DFT results

CaY₂Pt₃ [P4/mmm] / DFT-r2SCAN / ε2 at 0.5 eV excluding the intraband (Drude) term: 31 / ε2 at 0.75 eV excluding the intraband (Drude) term: 9.7 / ε2 at 1 eV excluding the intraband (Drude) term: 5.6 / ε2 at 1.25 eV excluding the intraband (Drude) term: 11 / ε2 at 1.5 eV excluding the intraband (Drude) term: 16 / ε2 at 2 eV excluding the intraband (Drude) term: 12
SrCuAs₂ [P4/nmm] / DFT-r2SCAN / ε2 at 0.5 eV excluding the intraband (Drude) term: 39 / ε2 at 0.75 eV excluding the intraband (Drude) term: 19 / ε2 at 1 eV excluding the intraband (Drude) term: 18 / ε2 at 1.25 eV excluding the intraband (Drude) term: 6.3 / ε2 at 1.5 eV excluding the intraband (Drude) term: 3.0 / ε2 at 2 eV excluding the intraband (Drude) term: 1.7